Simulation summary

| Compound | Space group | System | Method | Remark | Result |
|---|---|---|---|---|---|
| Sr2PtCoSi2 | P-4m2 | - | PBEsol+DMFT | - | largest lasting moment of a d shell in the paramagnet 0.266 μB; largest instantaneous moment of a d shell 1.393 μB; mass enhancement of the quasiparticles 1.227 |
| InMgPd8Pt2Ge2 | I4/mmm, #139 | +3.6% biaxial strain in the (001) plane, other dimensions held | PBEsol+DMFT | - | largest lasting moment of a d shell in the paramagnet 0.022 μB; largest instantaneous moment of a d shell 0.687 μB; mass enhancement of the quasiparticles 1.020 |
| ZnCo | Pmmn, #59 | - | PBEsol+DMFT | - | largest lasting moment of a d shell in the paramagnet 0.615 μB; largest instantaneous moment of a d shell 1.490 μB; mass enhancement of the quasiparticles 2.092 |
| IrCr3 | Pm-3m, #221 | - | PBEsol+DMFT | - | largest lasting moment of a d shell in the paramagnet 0.422 μB; largest instantaneous moment of a d shell 2.082 μB; mass enhancement of the quasiparticles 1.410 |
| Ba2RuBiO6 | Fm-3m | - | PBEsol+DMFT | not the ground state | largest lasting moment of a d shell in the paramagnet 2.472 μB; largest instantaneous moment of a d shell 2.775 μB |
| VMoCr2N4 | P-6m2, #187 | -1.5% biaxial strain in the (0001) plane | PBEsol+DMFT | - | largest lasting moment of a d shell in the paramagnet 0.492 μB; largest instantaneous moment of a d shell 1.927 μB; mass enhancement of the quasiparticles 1.522 |
| Al3FeZr2 | P63/mmc, #194 | - | PBEsol+DMFT | not the ground state | largest lasting moment of a d shell in the paramagnet 0.815 μB; largest instantaneous moment of a d shell 1.945 μB; mass enhancement of the quasiparticles 1.328 |
| Mg2Fe3In | R-3m | - | PBEsol+DMFT | - | largest lasting moment of a d shell in the paramagnet 1.794 μB; largest instantaneous moment of a d shell 2.318 μB; mass enhancement of the quasiparticles 4.630 |
| Ni6Pd2Pt | C2/m, #12 | - | PBEsol+DMFT | - | largest lasting moment of a d shell in the paramagnet 0.437 μB; largest instantaneous moment of a d shell 1.050 μB; mass enhancement of the quasiparticles 2.346 |
| Pt4NbS6Se4 | P3m1, #156 | +0.8% uniaxial strain along [11-20] | PBEsol+DMFT | - | largest lasting moment of a d shell in the paramagnet 0.254 μB; largest instantaneous moment of a d shell 1.704 μB; mass enhancement of the quasiparticles 1.167 |
| PtCo | R-3m, #166 | at 9 GPa | PBEsol+DMFT | - | largest lasting moment of a d shell in the paramagnet 1.284 μB; largest instantaneous moment of a d shell 1.780 μB; mass enhancement of the quasiparticles 2.985 |
| Ir2FeCr | P2/m, #10 | - | PBEsol+DMFT | - | largest lasting moment of a d shell in the paramagnet 0.644 μB; largest instantaneous moment of a d shell 2.023 μB; mass enhancement of the quasiparticles 1.471 |
| Pb2AgPdCa | I-4m2, #119 | - | PBEsol+DMFT | - | largest lasting moment of a d shell in the paramagnet 0.015 μB; largest instantaneous moment of a d shell 0.619 μB; mass enhancement of the quasiparticles 1.005 |
| ReSnNb2Se8 | Cm, #8 | +1.5% uniaxial strain along [010] | PBEsol+DMFT | - | largest lasting moment of a d shell in the paramagnet 0.166 μB; largest instantaneous moment of a d shell 1.705 μB; mass enhancement of the quasiparticles 1.093 |
| PtCo2 | P-3m1, #164 | +2% biaxial strain in the (0001) plane | PBEsol+DMFT | - | largest lasting moment of a d shell in the paramagnet 1.087 μB; largest instantaneous moment of a d shell 1.726 μB; mass enhancement of the quasiparticles 2.600 |
| LiLa2RuO6 | P21/c | +2% uniaxial strain along [100] | PBEsol+DMFT | - | largest lasting moment of a d shell in the paramagnet 2.331 μB; largest instantaneous moment of a d shell 2.652 μB |
| PdPt4MgSb | P4/mmm, #123 | -1.5% biaxial strain in the (001) plane | PBEsol+DMFT | - | largest lasting moment of a d shell in the paramagnet 0.017 μB; largest instantaneous moment of a d shell 0.653 μB; mass enhancement of the quasiparticles 1.005 |
| NbZr4C4 | I4/m, #87 | - | PBEsol+DMFT | - | largest lasting moment of a d shell in the paramagnet 0.171 μB; largest instantaneous moment of a d shell 1.683 μB; mass enhancement of the quasiparticles 1.063 |
| Cu2Ni9Fe | P4/mmm, #123 | - | PBEsol+DMFT | - | largest lasting moment of a d shell in the paramagnet 2.421 μB; largest instantaneous moment of a d shell 2.677 μB |
| C15 Co2Sc | - | - | PBEsol+DMFT | - | largest lasting moment of a d shell in the paramagnet 0.275 μB; largest instantaneous moment of a d shell 1.461 μB; mass enhancement of the quasiparticles 1.484 |
| NbTaC2 | P-6m2, #187 | at 5 GPa | PBEsol+DMFT | - | largest lasting moment of a d shell in the paramagnet 0.095 μB; largest instantaneous moment of a d shell 1.654 μB; mass enhancement of the quasiparticles 1.028 |
| chromium titanium aluminum carbide | P63/mmc, #194 | - | PBEsol+DMFT | - | largest lasting moment of a d shell in the paramagnet 0.563 μB; largest instantaneous moment of a d shell 1.983 μB; mass enhancement of the quasiparticles 1.533 |
| 2H-molybdenum ditelluride | P63/mmc, #194 | - | PBEsol+DMFT | - | largest lasting moment of a d shell in the paramagnet 0.000 μB; largest instantaneous moment of a d shell 1.786 μB |
| AlRu4Nb2Ti | R-3m, #166 | - | PBEsol+DMFT | - | largest lasting moment of a d shell in the paramagnet 0.087 μB; largest instantaneous moment of a d shell 1.697 μB; mass enhancement of the quasiparticles 1.143 |
| W3TiS4Se4 | P3m1, #156 | - | PBEsol+DMFT | - | largest lasting moment of a d shell in the paramagnet 0.023 μB; largest instantaneous moment of a d shell 1.491 μB; mass enhancement of the quasiparticles 1.066 |
| Sn2In3Ni6Pd | P-3m1, #164 | - | PBEsol+DMFT | - | largest lasting moment of a d shell in the paramagnet 0.074 μB; largest instantaneous moment of a d shell 0.947 μB; mass enhancement of the quasiparticles 1.296 |
| Mg4Mn4WCr3Mo4 | P-43m, #215 | - | PBEsol+DMFT | - | largest lasting moment of a d shell in the paramagnet 2.114 μB; largest instantaneous moment of a d shell 2.820 μB |
| FeLa2O4 | I4/mmm, #139 | - | PBEsol+DMFT | - | largest lasting moment of a d shell in the paramagnet 3.596 μB; largest instantaneous moment of a d shell 3.664 μB |
| Ga6Co5Mn | Immm, #71 | - | PBEsol+DMFT | - | largest lasting moment of a d shell in the paramagnet 1.436 μB; largest instantaneous moment of a d shell 2.308 μB; mass enhancement of the quasiparticles 2.075 |
| Al2NiCo2IrMn2 | Imma, #74 | - | PBEsol+DMFT | - | largest lasting moment of a d shell in the paramagnet 3.421 μB; largest instantaneous moment of a d shell 3.606 μB |
| rhombohedral lanthanum ferrite | - | +1% uniaxial strain along [11-20] | PBEsol+DMFT | - | largest lasting moment of a d shell in the paramagnet 4.644 μB; largest instantaneous moment of a d shell 4.676 μB |
| Co3MoW2 | Pmm2, #25 | at 1.5 GPa | PBEsol+DMFT | - | largest lasting moment of a d shell in the paramagnet 0.351 μB; largest instantaneous moment of a d shell 1.749 μB; mass enhancement of the quasiparticles 1.429 |